Simulation summary

## antipolar orthorhombic (Pbca) Hf0.5Zr0.5O2 with Y on 6.25% of the cation sites and compensating vacancies on 1.56% of the O sites, clamped to the polar phase's (111) plane at -1% biaxial strain, in its own lowest orientation, one quasi-random Hf15Zr15Y2O63 cell
DFT (PBEsol) results
remark: not checked against measurements
shortest edge of the pseudocubic cell: 5.008 Å
middle edge of the pseudocubic cell: 5.071 Å
longest edge of the pseudocubic cell: 5.225 Å

## low-density a-InGaZnO₄ (ρ = 5.24 g/cm³), O atom (bonded to 1 In, 1 Ga and 1 Zn; 2.47 Å from the defect) at interstitial H (charge +1; as a hydroxyl; nearest metals Ga at 2.4 Å, In at 2.6 Å, Zn at 3.2 Å, Zn at 3.4 Å and Ga at 3.8 Å)
LAK on r²SCAN geometries results
remark: such values missed their lab check; a learned potential made the glass; the structure isn't a minimum in HSE06; the sign means little, as η is near 1
quadrupole coupling C_Q of ¹⁷O: -3.94 MHz

## Mg-doped tetragonal (P42/nmc) Hf₀.₅Zr₀.₅O₂ with Mg on 6.25% of cation sites and compensating vacancies on 3.12% of O sites, σ = 0, single SQS configuration, Hf₁₅Zr₁₅Mg₂O₆₂
DFT (PBEsol) results
remark: not checked against measurements; the tetragonal cell is distorted, and is tetragonal only on average
mean optical permittivity: 5.20

## gas-phase electron–SF₆ collision process yielding the SF₅⁺ fragment ion, a neutral F atom and 2 free electrons
ωB97M-V//ωB97X-D3(BJ) results
remark: not checked against measurements
thermochemical threshold energy at 0 K: 13.97 eV

## AbA/CaC/AbA/BcB-stacked 4-layer WSe₂, sites labeled bottom to top, uppercase for anions and lowercase for cations
r²SCAN+rVV10 results
remark: not checked against measurements
valence band maximum relative to the vacuum above (at Γ): -5.145 eV
share of the valence band maximum on layer 1 from the bottom: 7 %
share of the valence band maximum on layer 2 from the bottom: 31 %
share of the valence band maximum on layer 3 from the bottom: 46 %
share of the valence band maximum on layer 4 from the bottom: 17 %
conduction band minimum relative to the vacuum above (at 0.53 of the way from Γ to K): -3.854 eV

## otherwise pristine Si(001)-2×1 surface except for one P atom located just underneath the site, reaction SiH2* → SiH* + H* (decomposition of an adsorbed fragment; the group's H moves to a surface Si atom that is two bonds from its site) bridging the two atoms of one dimer (Si and Si), lateral cell area of 2.36 nm²
r²SCAN+rVV10 results
remark: not checked against measurements
reaction energy: -0.18 eV

## Ni2Si (Pnma), Pt on Si's site
LAK + defect scattering theory results
remark: not checked against measurements
residual resistivity in the dilute limit (averaged over directions): 24.0 μΩ cm per at.%

## molybdenum ad-atom on a single freestanding sheet of 2H-phase MoS₂
r²SCAN+rVV10 results
remark: the same atoms are lower as another defect; such values missed their lab check
transition level above valence band (+1/0): 1.12 eV
transition level below conduction band (+1/0): 0.65 eV
transition level relative to the vacuum level (+1/0): -5.04 eV
transition level above valence band (0/-1): 1.90 eV
transition level below conduction band (0/-1): -0.13 eV
transition level relative to the vacuum level (0/-1): -4.26 eV

## an O vacancy near the interface of amorphous HfO2 on amorphous SiO2, 2.0 Å into the amorphous HfO2 from interface 1, total charge +2, reaction: H in the O vacancy + H on a nearby anion → the vacancy + H2
HSE06 hybrid DFT results
remark: one path at one site in one model; may include a change elsewhere in the stack; not checked against measurements
forward barrier: 1.02 eV
reverse barrier: 0.13 eV
reaction energy (final less initial state): 0.88 eV

## aqueous cleavage of the Si-O bond of Si(OSiH3)2(CH3)-OSiH3 (a cluster model of a low-k organosilicate) by HO2⁻ (keeping its O-O bond), with 3 extra explicit water molecules and 1 M etchant, via an associative route
LC-ωPBE-D3(BJ)/SMD//B3LYP-D4 results
remark: this method missed its lab check
Gibbs energy barrier at 25 °C (largest rise from the reactants or any minimum reached first): 63.5 kJ/mol
log10 of the Eyring rate per bond in s⁻¹ (25 °C, 1 mol/L of etchant): 1.7

## Al_4 cluster adsorbed on Mo(110), most stable structure located, not reacted with the substrate
RPBE results
remark: the same calculation in r2SCAN+rVV10 missed its lab check
binding energy per atom against isolated adatoms (positive if bound): 0.28 eV
energy to detach one atom as an isolated adatom: 0.47 eV
energy per atom relative to the bulk metal: -0.66 eV
binding energy per atom against free atoms (positive if bound): 3.82 eV
energy to split into adsorbed clusters of 2 and 2 atoms: 0.48 eV

## the aqueous reaction SiH(OH)(CH3)(SiH3) + H2O → Si(OH)2(CH3)(SiH3) + H2, undissociated molecules at 1 mol/L in pure water, no explicit solvent
ωB97M-V/C-PCM//B3LYP-D4 results
remark: checked against only a few measurements
Gibbs energy of reaction at 25 °C: -91.3 kJ/mol

## zinc blende GaN with La on 8.33% of the cation sites, stress-free, one quasi-random Ga44La4N48 cell
DFT (PBEsol) results
remark: not checked against measurements
lattice constant a: 4.581 Å

## amorphous SiO₂ surface with an OH density of 4.1 nm⁻², reaction MoOF4 → MoOF3* + F* at a full inhibitor layer of (dimethylamino)trimethylsilane (bound by SiMe3(NMe2) + H* → SiC3H9* + C2H7N; 2.8 per nm²), slab cell with a surface area of 1.45 nm²
optB88-vdW//r²SCAN+rVV10 results
remark: not checked against measurements; an unconfirmed saddle; one patch of a glass that a learned potential made; the slab has a lower form
transition-state energy (relative to the separated reactants): 0.58 eV
activation barrier (from the adsorbed state): 1.16 eV
shift of the transition-state energy by the inhibitor (inhibited less uninhibited surface, each at its best site): 0.81 eV

## cubic scandium trialuminide (Pm3̄m), Ag on the Al site
r²SCAN + defect scattering theory results
remark: not checked against measurements
residual resistivity in the dilute limit: 5.89 μΩ cm per at.%

## gas-phase reaction SiH3(NsBu2) + H2O → SiH2(NsBu2)(OH) + H2
transition-state theory on PBE0-D3(BJ) results
remark: not checked against measurements; the barrier from the reactants' complex may be much higher
log10 of the rate per molecule in s⁻¹ under 100 Pa of the co-reactant (200 °C): -12.1
log10 of the rate per molecule in s⁻¹ under 100 Pa of the co-reactant (300 °C): -9.7
log10 of the rate per molecule in s⁻¹ under 100 Pa of the co-reactant (400 °C): -8.0

## [Ga(C₂H₄NO₂)₂(H₂O)₂]⁺(aq), octahedral, singlet, ligand bound by 2 amine N and 2 carboxyl O; ligand, in any protonation state: glycinate
B3LYP-D4/C-PCM with no outer waters results
highest harmonic wavenumber: 3796 cm-1

## hcp Ca (P63/mmc)
RPBE + Boltzmann transport results
phonon-limited resistivity at 673 K (along a): 16.1 μΩ cm
phonon-limited resistivity at 673 K (along c): 13.2 μΩ cm
phonon-limited resistivity at 673 K (averaged over directions): 15.0 μΩ cm

## oxidation by H₂O₂ in water of the Si–Ge bond in SiGe under native oxide (modeled as a Si(OSiH₃)₃-GeH₃ cluster), with 3 more explicit water molecules and 1 mol dm⁻³ etchant, oxidation in more than one step, not the most favourable route found
LC-ωPBE-D3(BJ)/SMD//B3LYP-D4 results
remark: this method missed its lab check; a structure keeps a stray imaginary mode; ωB97M-V's barriers for Ge and SiGe are far above those from measured etch rates
Gibbs energy barrier at 25 °C (largest rise from the reactants or any minimum reached first): 130.9 kJ/mol

## a-SiO₂ with OH:Si = 1:6 (Si₃₆O₇₅H₆ cell), reaction Si-O + NH3 → Si-NH2 + H-O of one molecule with one Si-O bond, one bond chosen as representative, 1.62 Å long, coordination 4 O at the attacked Si and 2 Si at the leaving O, angle at that O 137°
r²SCAN on r²SCAN+rVV10 geometries results
remark: not checked against measurements; the glass is a bond-switching model
energy of the molecule beside the bond before it reacts (relative to the free gas and the empty glass): 0.04 eV

## gas-phase dissociative electron attachment e⁻ + GaMe2(hfac) → GaMe(hfac) + CH3⁻, hfac: hexafluoroacetylacetonato
ωB97M-V//ωB97X-D3(BJ) results
remark: not checked against measurements
thermochemical threshold energy at 0 K: 2.95 eV

## solution-phase exchange [TeO(HO₂)₂(OH)₃]⁻ + H₂O₂ ⇄ [TeO(HO₂)₃(OH)₂]⁻ + H₂O (solvent: water), ligand, in any protonation state: peroxide
r²SCAN-D4/SMD//B3LYP-D4 with no outer waters results
remark: not checked against measurements, and ωB97M-V/SMD's mean absolute error on binding constants is 8.1 log units
log10 of the equilibrium constant at 25 °C: -1.2

## diamond cubic Si (Fd-3m), interstitial Hf, net spin 2 μB at charge +2 and 3 μB at charge +1
DD-r²SCAN results
remark: the spin is unsure; such barriers missed their lab check, and real ones can be far lower
Marcus capture barrier (electron capture at charge +2): 1.93 eV
Marcus capture barrier (hole capture at charge +1): 0.14 eV

## solid Li8(OtBu)8, molecular crystal, space group I-4, 1 formula unit per primitive cell
r²SCAN+rVV10//rev-vdW-DF2 results
remark: the same calculation in rev-vdW-DF2 missed its lab check on differences between like compounds; melting and decomposition are ignored; the crystal's structure is less sure, from a coarse mesh
log10 of the vapor pressure in Pa (25 °C): -11.6
log10 of the vapor pressure in Pa (200 °C): -0.2
log10 of the vapor pressure in Pa (250 °C): 1.7
log10 of the vapor pressure in Pa (300 °C): 3.2
sublimation temperature at a vapor pressure of 1 Torr: 536 K

## gas-phase ion-pair formation e⁻ + NHiPr → (CH3)2CNH⁺ + H⁻ + e⁻, parent molecule: isopropylaminyl radical
ωB97M-V//ωB97X-D3(BJ) results
remark: not checked against measurements
thermochemical threshold energy at 0 K: 9.23 eV

## amorphous Ga2O3, O atom (neighbours Ga at 1.95 Å (which has 3 O), Ga at 1.97 Å (5 O), Ga at 2.00 Å (4 O), Ga at 2.10 Å (5 O); 2.22 Å from the defect) at an O vacancy (charge 0; the missing O was bonded to 3 Ga; nearest metals Ga at 1.6 Å, Ga at 1.6 Å, Ga at 1.9 Å, Ga at 3.4 Å and Ga at 3.5 Å)
LAK with a full core hole on r²SCAN geometries results
remark: such values missed their lab check; a learned potential made the glass
shift of the onset of the O K-edge absorption (relative to the same atom without the defect): -0.98 eV
shift of the centroid of the O K-edge absorption (relative to the same atom without the defect): -0.23 eV

## HfO₂(1̄11) (monoclinic, hydroxylated, 2.3 terminal OH nm⁻² + 2.3 bridging OH nm⁻²), surface O atom (bonded to Hf, and to Hf of the adsorbate; 0.1 Å above the adsorbate-free surface's top heavy atom) beside the adsorbed product of the step O-H* + O-HfCl3* → (O)2HfCl2* + HCl (earlier: HfCl4 binds at O-H and loses Cl as HCl), adsorbate coverage of 0.76 per nm²
r²SCAN on r²SCAN+rVV10 geometries results
remark: the product may have lower forms
Bader charge of O (ground state): -1.20 e
Bader charge of O (with the core hole, counting its charge): -0.72 e

## cubic diamond (carbon), substitutional Cu, charge +1, spin 1, about C3v symmetry, nucleus: C with 3 C at 1.49 to 1.52 Å and 1 Cu at 1.79 Å, 1.79 Å from the atom with the most spin, mean of 3 alike
HSE06 hybrid DFT results
isotropic ¹³C hyperfine coupling a: 29.2 MHz
axial ¹³C hyperfine coupling b (A∥ = a + 2b): 22.6 MHz
net spin on the atom (in its Voronoi cell): 0.363 electrons
net s spin on the atom (in its PAW sphere): 0.016 electrons
net p spin on the atom (in its PAW sphere): 0.240 electrons

## gaseous Al(N(CH3)2)2I, 10 Pa in a N₂ background of 100 Pa
unimolecular rate theory on PBE0-D3(BJ) results
remark: the same calculation in ωB97M-V missed its lab check on main-group rates
log10 of the total one-step unimolecular decomposition rate in s⁻¹ (100 °C): -10.1
log10 of the total one-step unimolecular decomposition rate in s⁻¹ (200 °C): -5.1
log10 of the total one-step unimolecular decomposition rate in s⁻¹ (300 °C): -1.8
log10 of the total one-step unimolecular decomposition rate in s⁻¹ (400 °C): 0.4
temperature at which the total one-step unimolecular decomposition rate reaches 0.01 s⁻¹: 295 °C

## the gas-phase reaction PH2(hmds) → PH + SiMe3(NHSiMe3), hmds: bis(trimethylsilyl)amido
ωB97M-V//PBE0-D3(BJ) results
remark: not checked against measurements
reaction enthalpy at 298 K: 207.9 kJ/mol
Gibbs energy of reaction at 298 K and 1 bar: 158 kJ/mol
Gibbs energy of reaction at 500 K and 1 bar: 124 kJ/mol
Gibbs energy of reaction at 700 K and 1 bar: 91 kJ/mol

## Ir on Ta's site in amorphous Ta75Si25, mean over sites
PBEsol on r²SCAN geometries results
remark: not checked against measurements; a learned potential made the glass; sites were chosen for an easy hop of the host's atom
binding energy to a neighbouring Ta vacancy (positive if they attract): 0.00 eV
barrier to hop into a neighbouring Ta vacancy: 1.20 eV
activation energy of the vacancy hop relative to Ta's own (barrier difference less binding): 0.80 eV

## pseudomorphic Pt film on Ag(110)
r²SCAN+rVV10 results
biaxial misfit strain (positive if stretched) (against its own fcc (110)): 3.9 %